Task: estimate the PET-OMat-S (machine-learned potential) result for VNbC2 in I41/amd.
Answer: shear modulus (Hill average) 171.4 GPa, Young's modulus (Hill average) 428.7 GPa, elastic constant C11 565.0 GPa, elastic constant C12 145.9 GPa, elastic constant C13 142.1 GPa and elastic constant C33 586.9 GPa

Q: What does PET-OMAD-S (machine-learned potential) give for chalcopyrite magnesium germanium diarsenide?
A: The shear modulus (Hill average) is 24.57 GPa, the Young's modulus (Hill average) is 64.15 GPa, the elastic constant C11 is 82.32 GPa, the elastic constant C12 is 45.52 GPa, the elastic constant C13 is 43.42 GPa and the elastic constant C33 is 68.18 GPa.

Task: estimate the DFT-PBEsol result for tetragonal Cu4Se4Ti in #121.
Answer: shear modulus (Hill average) 33.69 GPa, Young's modulus (Hill average) 88.10 GPa, elastic constant C11 114.3 GPa, elastic constant C12 52.99 GPa and elastic constant C13 59.85 GPa

Q: What does DFT-PBEsol give for monoclinic ordered KGa0.5In0.5O2 in #10?
A: The shear modulus (Hill average) is 54.60 GPa, the Young's modulus (Hill average) is 139.8 GPa, the Poisson's ratio (Hill average) is 0.280, the longitudinal speed of sound in a polycrystal is 5.910 km/s and the transverse speed of sound in a polycrystal is 3.265 km/s.

Q: What does PET-MAD-S 1.6 (machine-learned potential) give for tetragonal AgInY6Zn4 in #139?
A: The shear modulus (Hill average) is 31.47 GPa, the Young's modulus (Hill average) is 81.00 GPa, the highest zone-centre vibration of the computed cell is 171.3 cm⁻¹, the energy of mixing from Y3AgZn2 and Y3InZn2 in the P4/mmm structure is -3.368 meV/atom, the Poisson's ratio (Hill average) is 0.287 and the longitudinal speed of sound in a polycrystal is 4.194 km/s.

Q: What does PET-MAD-S 1.6 (machine-learned potential) give for tetragonal Al3BaSi in #107?
A: The shear modulus (Hill average) is 37.89 GPa, the Young's modulus (Hill average) is 93.94 GPa, the elastic constant C11 is 94.72 GPa, the elastic constant C12 is 38.96 GPa, the elastic constant C13 is 43.63 GPa and the elastic constant C33 is 99.85 GPa.

Task: estimate the DFT-PBEsol result for rhombohedral RbSbSn in #160.
Answer: shear modulus (Hill average) 14.08 GPa, Young's modulus (Hill average) 35.11 GPa, elastic constant C11 45.29 GPa, elastic constant C12 14.72 GPa and elastic constant C13 12.14 GPa

Q: What does DFT-PBEsol give for monoclinic barium molybdate(VI) in #11?
A: The shear modulus (Hill average) is 15.15 GPa, the Young's modulus (Hill average) is 40.31 GPa, the energy relative to the I41/a structure is 50.72 meV/atom, the Poisson's ratio (Hill average) is 0.330 and the longitudinal speed of sound in a polycrystal is 3.497 km/s.

Task: estimate the MACE-MPA-0 (machine-learned potential) result for tetragonal aluminum orthoarsenate in #82.
Answer: shear modulus (Hill average) 17.60 GPa, Young's modulus (Hill average) 41.54 GPa, elastic constant C11 57.24 GPa, elastic constant C12 -13.10 GPa, elastic constant C13 15.98 GPa and elastic constant C33 47.90 GPa

Task: estimate the PET-OMat-S+D3(BJ) (machine-learned potential) result for trigonal Ba3Ga2O9W in #164.
Answer: shear modulus (Hill average) 57.23 GPa, Young's modulus (Hill average) 150.3 GPa, elastic constant C11 245.1 GPa, elastic constant C12 91.76 GPa, elastic constant C13 62.99 GPa and elastic constant C33 278.9 GPa

Q: What does PET-OMat-S (machine-learned potential) give for tetragonal Co4Cu3Ti in #139?
A: The shear modulus (Hill average) is 67.13 GPa, the Young's modulus (Hill average) is 177.1 GPa, the elastic constant C11 is 227.5 GPa, the elastic constant C12 is 148.8 GPa, the elastic constant C13 is 135.2 GPa and the elastic constant C33 is 189.7 GPa.

Task: estimate the MACE-MPA-0 (machine-learned potential) result for RuNi2Si3 in P4/mmm.
Answer: shear modulus (Hill average) 54.03 GPa, Young's modulus (Hill average) 149.7 GPa, elastic constant C11 304.4 GPa, elastic constant C12 174.5 GPa, elastic constant C13 178.9 GPa and elastic constant C33 286.6 GPa

Task: estimate the PET-OMAD-S (machine-learned potential) result for tetragonal ordered Hf1.5Zr0.5ZnIn in #107.
Answer: shear modulus (Hill average) 48.15 GPa, Young's modulus (Hill average) 125.2 GPa, highest zone-centre vibration of the computed cell 205.2 cm⁻¹, energy of mixing from Zr2ZnIn and Hf2ZnIn in the P4/mmm structure -1.591 meV/atom, Poisson's ratio (Hill average) 0.300 and longitudinal speed of sound in a polycrystal 3.975 km/s

Q: What does PET-OMat-S (machine-learned potential) give for tetragonal AgBa4Ge4Zn3 in #121?
A: The shear modulus (Hill average) is 18.45 GPa, the Young's modulus (Hill average) is 46.77 GPa, the elastic constant C11 is 70.95 GPa, the elastic constant C12 is 16.35 GPa, the elastic constant C13 is 20.56 GPa and the elastic constant C33 is 48.06 GPa.

Q: What does PET-OMat-S (machine-learned potential) give for Al4SnSiSe2 in I-4?
A: The shear modulus (Hill average) is 28.77 GPa, the Young's modulus (Hill average) is 72.34 GPa, the highest zone-centre vibration of the computed cell is 416.2 cm⁻¹, the energy of mixing from Al2SiSe and Al2SnSe in the I-42d structure is 11.39 meV/atom, the Poisson's ratio (Hill average) is 0.257 and the longitudinal speed of sound in a polycrystal is 5.147 km/s.

Task: estimate the r2SCAN+rVV10 result for monoclinic GeMoO2 in #12.
Answer: shear modulus (Hill average) 80.35 GPa, Young's modulus (Hill average) 206.4 GPa, highest zone-centre vibration of the computed cell 588.8 cm⁻¹, Poisson's ratio (Hill average) 0.284, longitudinal speed of sound in a polycrystal 6.090 km/s and transverse speed of sound in a polycrystal 3.343 km/s